Computed values

Calculations on Mg8SiGe3O16 in Pm, No. 6 with OFR2 yield an orientationally averaged effective hole mass (harmonic average) of 2.217 m_e.
Calculations on La2GeI2 in R-3m, No. 166 with r²SCAN+D3(BJ)-ATM (remark: doubtful) yield an orientationally averaged effective hole mass (harmonic average) of 0.606 m_e.
With r²SCAN, we obtain for In2MnTeO8 in Cmmm, No. 65 (remark: doubtful) an orientationally averaged effective hole mass (harmonic average) of 4.407 m_e.
With GGA-PBEsol, we obtain for HfSe2 (hafnium diselenide) in Pca21, No. 29 an orientationally averaged effective hole mass (harmonic average) of 0.247 m_e.
With WC, we obtain for Na3BrI2 in I4/mmm an orientationally averaged effective hole mass (harmonic average) of 0.917 m_e.
Calculations on BaPb4Te2S3 in Imm2 with GGA-PBEsol yield an orientationally averaged effective hole mass (harmonic average) of 0.152 m_e.
With LDA, we obtain for a sheet of CrPS3Te in C2/m, No. 12 (number of layers: 1) (remark: doubtful) an orientationally averaged effective hole mass (harmonic average) of 2.433 m_e.
Calculations on Y4Hf2ZrO12 in P1, No. 1 with r²SCAN-L (remark: doubtful) yield an orientationally averaged effective hole mass (harmonic average) of 2.110 m_e.
Calculations on FrCsMn2Br6 in P-6m2 with r²SCAN (remark: not the ground state; doubtful) yield an orientationally averaged effective hole mass (harmonic average) of 1.258 m_e.
With HSEsol, we obtain for CdZnSi2As4 in I-4, No. 82 an orientationally averaged effective hole mass (harmonic average) of 0.229 m_e.
With GGA-PBEsol, we obtain for Mg6Se4TeS in Cm, No. 8 an orientationally averaged effective hole mass (harmonic average) of 0.541 m_e, a shear modulus (VRH average) of 14.80 GPa, a polycrystalline Young's modulus (Hill) of 40.18 GPa, an ω_max(Γ) of the simulation cell of 335.7 cm⁻¹, a mixing enthalpy with respect to P3m1 Mg3Se2Te and P3m1 Mg3Se2S of 1.861 meV per atom and a Poisson's ratio from the Hill-averaged bulk and shear moduli of 0.357.
Calculations on MnSn4Te4Se in I4, No. 79 with r²SCAN (remark: doubtful: the gap is so narrow that the bands may be inverted) yield an orientationally averaged effective hole mass (harmonic average) of 0.118 m_e.
With rVV10, we obtain for InAt3 in C2/m, No. 12 an orientationally averaged effective hole mass (harmonic average) of 0.995 m_e, a shear modulus (VRH average) of 6.89 GPa, a polycrystalline Young's modulus (Hill) of 18.08 GPa and a Poisson's ratio from the Hill-averaged bulk and shear moduli of 0.312.
With BLYP, we obtain for Cd4S3Te in Cm, No. 8 (remark: doubtful) an orientationally averaged effective hole mass (harmonic average) of 0.267 m_e.
Calculations on a sheet of C3N2H4I in C2/m, No. 12 (2L) with r²SCAN+D4 (remark: doubtful) yield an orientationally averaged effective hole mass (harmonic average) of 8.642 m_e.
Calculations on Al5P2AsSb2 in Imm2, No. 44 with TASK yield an orientationally averaged effective hole mass (harmonic average) of 0.324 m_e.
Calculations on Ba4Si3GeN8 in P-4, No. 81 with PBEsol+D3(BJ) yield an orientationally averaged effective hole mass (harmonic average) of 0.843 m_e.
With EV93, we obtain for a sheet of orthorhombic silicon diphosphide in Pnma, No. 62 (number of layers: 1) an orientationally averaged effective hole mass (harmonic average) of 1.614 m_e.
Calculations on a sheet of rhombohedral bismuth telluride (3L) with r²SCAN+D3(BJ) yield an orientationally averaged effective hole mass (harmonic average) of 0.420 m_e.
With r²SCAN+rVV10, we obtain for AuN2Te in P-1, No. 2 (remark: doubtful) an orientationally averaged effective hole mass (harmonic average) of 1.905 m_e.
With GGA-PBEsol, we obtain for La3YCu4S4Te4 in P1, No. 1 an orientationally averaged effective hole mass (harmonic average) of 0.300 m_e, a shear modulus (VRH average) of 36.90 GPa, a polycrystalline Young's modulus (Hill) of 94.26 GPa, an ω_max(Γ) of the simulation cell of 297.7 cm⁻¹, a mixing enthalpy with respect to P21/c YCuSTe and P21/c LaCuSTe of 1.825 meV per atom and a Poisson's ratio from the Hill-averaged bulk and shear moduli of 0.277.
With rev-vdW-DF2, we obtain for a sheet of Ga2SeS in R3m, No. 160 (4L) an orientationally averaged effective hole mass (harmonic average) of 3.585 m_e.
Calculations on Ca4Po3Te in Pm-3m, No. 221 with GGA-PBEsol yield an orientationally averaged effective hole mass (harmonic average) of 0.233 m_e, a shear modulus (VRH average) of 22.74 GPa, a polycrystalline Young's modulus (Hill) of 56.67 GPa, an ω_max(Γ) of the simulation cell of 162.7 cm⁻¹, a mixing enthalpy with respect to Fm-3m CaPo and Fm-3m CaTe of 3.939 meV per atom and a Poisson's ratio from the Hill-averaged bulk and shear moduli of 0.246.
With r²SCAN+rVV10, we obtain for ScBiSb2Se6 in Cm an orientationally averaged effective hole mass (harmonic average) of 0.518 m_e.
Calculations on SrPb2Se3 in Immm, No. 71 with LDA yield an orientationally averaged effective hole mass (harmonic average) of 0.224 m_e.
Calculations on HgZn2CdS4 in Pm with vdW-DF3-opt1 yield an orientationally averaged effective hole mass (harmonic average) of 0.232 m_e and a mixing enthalpy with respect to Amm2 HgZn3S4 and Amm2 HgCd3S4 of 16.66 meV per atom.
With GGA-PBEsol, we obtain for SrPb3Ti2O8 in Amm2 an orientationally averaged effective hole mass (harmonic average) of 0.420 m_e.
With vdW-DF-cx, we obtain for ScInW2O8 in P-3m1, No. 164 (remark: doubtful) an orientationally averaged effective hole mass (harmonic average) of 2.563 m_e.
With HSE, we obtain for Sb3AsN4O4 in P1 an orientationally averaged effective hole mass (harmonic average) of 2.332 m_e.
With r²SCAN+D3(BJ), we obtain for Na5Cl4Br in C2/m, No. 12 (remark: doubtful) an orientationally averaged effective hole mass (harmonic average) of 1.631 m_e.
Calculations on MgCdTe2 in Cm, No. 8 with GLLB-SC yield an orientationally averaged effective hole mass (harmonic average) of 0.363 m_e.
With LDA, we obtain for In2S5 in C2/m, No. 12 (remark: doubtful) an orientationally averaged effective hole mass (harmonic average) of 1.585 m_e.